Calculated properties

We ran r²SCAN+rVV10 on the surface obtained from clean α-Al2O3(1-102) by exchanging 6.6 O/nm² for 2 F apiece (cell area 1.22 nm²) (remark: a rebuilt layer, which a real surface needn't reach; from a provisional projection) and found that its mean F-Al ICOHP (added F bonded to 2 Al) is -5.12 eV and its mean F-Al bond order ICOBI (added F bonded to 2 Al) is 0.37.